First-principles data

According to PBEsol ΔSCF on r2SCAN geometries, nitrogen incorporated on the oxygen sublattice (NO) in monoclinic ordered Hf₀.₅Zr₀.₅O₂ (Pc) (polar orthorhombic phase, Hf and Zr in alternate (001) planes, charge -1, on the O site with 2 Hf at 2.12 to 2.24 Å and 2 Zr at 2.15 to 2.26 Å, atom: Zr with 6 O at 2.08 to 2.29 Å and 1 N at 2.10 Å, 2.1 Å from the defect) (remark: such values missed their lab check, which had only other elements) has an E_B(Zr 3d) − E_B(Zr 3d, perfect crystal) of -0.66 eV.

At the r2SCAN ΔSCF level, yttrium incorporated on the zirconium sublattice (YZr) in baddeleyite (ZrO₂) (charge -1, atom: Zr with 7 O at 2.00 to 2.28 Å, 4.0 Å from the defect) (remark: such values missed their lab check, which had only other elements) shows an E_B(Zr 3d) − E_B(Zr 3d, perfect crystal) of -0.27 eV, a Zr 3d BE shift due to initial-state effects, relative to the perfect lattice of -0.28 eV and a core-hole screening component of the zirconium 3d XPS chemical shift vs. the defect-free crystal of 0.01 eV.